| Crystal | Symmetry | System | Method | Result | experiment |
|---|---|---|---|---|---|
| Mn3Co2Ni7 | P2/m | - | r²SCAN | lattice constant a 5.031 Å; lattice constant b 3.589 Å; lattice constant c 7.871 Å; density 8.461 g/cm³; mean distance to the nearest neighbour 2.497 Å; β of the conventional cell 106.7 ° | - |
| ordered Sc0.6In0.4N | Immm, no. 71 | titanium dopant on a scandium site (site 1 of 2), 1/9 substitution | DFT-LDA | lattice constant a 3.180 Å; lattice constant b 4.506 Å; lattice constant c 15.87 Å; mean distance from the doped site to its 6 nearest neighbours 2.152 Å; change in volume per atom -0.981 % | - |
| TiTaRu2 | P4/mmm, no. 123 | niobium dopant on a titanium site, 1/8 substitution | r²SCAN | lattice constant a 3.099 Å; lattice constant c 6.319 Å; mean distance from the doped site to its 8 nearest neighbours 2.690 Å; change in volume per atom 0.575 % | - |
| Ga5P3As2 | R3m | - | GGA-PBE | lattice constant a 3.960 Å; lattice constant c 48.51 Å; density 4.472 g/cm³; mean distance to the nearest neighbour 2.403 Å; shortest distance between two atoms 2.384 Å | - |
| GaAlO3 | Cm, no. 8 | - | GGA-PBEsol | lattice constant a 12.05 Å; lattice constant b 2.978 Å; lattice constant c 5.715 Å | - |
| Ta2Nb3TiC6 | Pm | Cl substituting for C (next to 1 Nb, 4 Ta and 1 Ti), 8.33% Cl | r²SCAN | lattice constant a 5.523 Å; lattice constant b 3.201 Å; lattice constant c 7.830 Å; mean distance from the doped site to its 6 nearest neighbours 2.501 Å; change in volume per atom 4.391 % | - |
| SrCaTi2O6 | Cmcm, no. 63 | - | GGA-PBEsol | lattice constant a 7.690 Å; lattice constant b 7.721 Å; lattice constant c 7.718 Å | - |
| antifluorite K2Se | - | - | DFT-LDA | lattice constant a 7.429 Å; density 2.546 g/cm³; mean distance to the nearest neighbour 3.217 Å; shortest distance between two atoms 3.217 Å | a = 7.68 Å (fluorite, X-ray diffraction), density 2.29 g/cm³ |